Calculated properties

formula  symmetry  system  method  result
In<sub>2</sub>AlSb<sub>3</sub>  C222<sub>1</sub>, orthorhombic  in the unit cell of Ga<sub>2</sub>AlSb<sub>3</sub>  DFT (r2SCAN)  calculated band gap 1.24 eV
zinc blende aluminum monophosphide  F-43m, cubic  +1.5% (001) biaxial strain  PET-OMAD-S (machine-learned potential)  volume 20.7 Å³ per atom